{"compound": "gas-phase reaction of MeCpPtMe3 with SiCl₄ to give MeCpPtMe2Cl and SiCl₃CH₃", "method": "ωB97X-D3(BJ)", "Pt-Cl distance (new bond in the first product) [Å]": 2.32, "Pt-Cl Mayer bond order (new bond in the first product)": 0.79, "Hirshfeld charge on the Pt in the first product [e]": 0.49, "Si-C distance (new bond in the second product) [Å]": 1.84, "Si-C Mayer bond order (new bond in the second product)": 1.18, "Hirshfeld charge on the Si in the second product [e]": 0.36}
{"compound": "post-reaction complex for the gas-phase ligand metathesis PtCl₂(CO)₂ + In(CH₃)₃ → Pt(CH₃)Cl(CO)₂ + In(CH₃)₂Cl", "system": "singlet state", "method": "ωB97X-D3(BJ)", "Pt-Cl distance (bond that the reaction breaks) [Å]": 3.29, "Pt-Cl Mayer bond order (bond that the reaction breaks)": 0.12, "In-C distance (bond that the reaction breaks) [Å]": 4.16, "In-C Mayer bond order (bond that the reaction breaks)": 0.00, "Pt-C distance (bond that the reaction forms) [Å]": 2.07, "Pt-C Mayer bond order (bond that the reaction forms)": 0.91}